First-principles data

compound  symmetry  theory  mh* (harmonic average over directions) [m₀]
AlB2P2Sb  P3m1  DFT (LDA)  0.293